DFT results

transition-state theory on optB88-vdW//r²SCAN+rVV10 gives the reaction N-H* + Hf(MeCp)2Me(OMe) → N-Hf(MeCp)2(OMe)* + CH4 (Hf(MeCp)2Me(OMe) = methoxo(methyl)bis(methylcyclopentadienyl)hafnium) at a full inhibitor layer of acetic acid (bound by AcOH + NH2* → C2H3O2* + NH3; 4.3 per nm²) on amorphous Si3N4 with 4.3 NH2 and 4.3 NH per nm² (1.16 nm² cell, gas at 10 Pa) (remark: not checked against measurements; a spectator ligand has slipped on or left its metal; its edge-sharing tetrahedra may be unusually reactive; one patch of a glass that a learned potential made; the slab has a lower form; with estimated vibrations) a log10 of the rate constant of the reaction from the adsorbed state in s⁻¹ (250 °C) of -14.1. scalar-relativistic MP2 predicts that an isolated system of one neutral germanium atom and one neutral thallium atom (lowest-energy electronic solution found, classical scattering integral over the repulsive part of the pair potential, energy as ECM) (remark: not checked against measurements) has a momentum-transfer cross section (at 100 eV) of 4.86 Å² and a momentum-transfer cross section (at 300 eV) of 3.19 Å². DFT-r2SCAN gives Si segregant at the Ti-terminated Mo(110)/TiN(111) coincidence interface (substitutional at the Mo site under greatest compression, 0.98 nm² per solute, 14:13 supercell matching, rotation 0.8°, in-plane strain in TiN of 0.2% and -2.7%) (remark: not checked against measurements; an idealized interface, with no sites tried inside the TiN) a segregation energy from a substitutional site in bulk Mo (negative if bound) of 0.10 eV. ωB97X-D3(BJ) predicts that gaseous CF3CH2OCF2CHF2⁺ (doublet, cation of: 1,1,2,2-tetrafluoroethyl 2,2,2-trifluoroethyl ether) has a zero-point energy of 2.249 eV.